- SiO₂(101) (α-cristobalite, 4.9 single silanols/nm²), reaction O-GaMe2* + Me2NNH2 → O-GaMe(NHNMe2)* + CH4 (co-reactant's ligand exchange; following O-H* + GaMe3 → O-GaMe2* + CH4; the grafted Ga is bonded to one O and one OH of the surface), cell area 1.63 nm²: RPBE//r2SCAN+rVV10 (remark: not checked against measurements; includes a rearrangement of the surface) initial-state adsorption energy ΔE_ads (negative if energetically favourable) -0.55 eV
- aqueous-phase attack of the OH⁻ ion that cleaves the Si–N bond of SiF₃-NHSiH₃ (a cluster representing silicon nitride), associative pathway, 2 additional explicit waters, etchant concentration 1 mol/L: ωB97M-V/C-PCM//B3LYP-D4 (remark: this method missed its lab check) Gibbs energy change ΔG for forming the prereaction complex from the separated reactants at 25 °C -13.1 kJ mol⁻¹, ΔG at 25 °C from the separated reactants to the first transition state (Si–O bond formation with hydrogen transfer) 12.6 kJ mol⁻¹, Gibbs free energy of the first intermediate (adduct) relative to the separated reactants at 25 °C -96.0 kJ mol⁻¹, G(TS2) − G(separated reactants) for H transfer at 25 °C -31.9 kJ mol⁻¹, ΔG(IM2) relative to isolated reactants (adduct, T = 25 °C) -34.8 kJ mol⁻¹, ΔG_PC relative to isolated reactants (T = 25 °C) -116.8 kJ mol⁻¹
- CH₃CH₂OH* dissociation to CH₃CHOH* + H* on N(CH₃)₂/Mo(110) with 4.5 N(CH₃)₂ species/nm², supercell area of 1.12 nm²: r2SCAN+rVV10//rev-vdW-DF2 (remark: the same calculation in rev-vdW-DF2 missed its lab check on clean surfaces' barriers; the layer rearranges into a higher form than its reference, and a lower one may exist; it binds differently on the clean surface) transition-state destabilisation relative to the clean surface, both energies referenced to the gas (positive = less stable) 0.78 eV
- freestanding (001)-oriented antipolar Pbca Hf₀.₅Zr₀.₅O₂ thin film with a thickness of 6 cation layers, Miller indices referred to a 10.0 × 5.2 × 5.1 Å cell, Hf and Zr alternating plane by plane, unpassivated, 2 Y on Hf sites and 1 O vacancy per 53 Å² surface cell, dopants in the central layers: LDA on r2SCAN+rVV10 geometries (remark: not checked against measurements; includes a rearrangement of a face) dopant formation energy with bixbyite Y₂O₃ as source and monoclinic HfO₂ as sink 0.313 eV per Y, doping-induced change in vacuum-level offset (absolute value) 0.46 eV